DFT (r2SCAN) run on chalcopyrite magnesium germanium phosphide(1 0 1), terminated by a half layer of P over Mg, from the bulk band edges finished: ionization potential = 4.9 eV
DFT (r2SCAN) run on In2Sc5Te2(0 0 1) (Cmce), terminated by 2 Sc over In finished: work function = 3.1 eV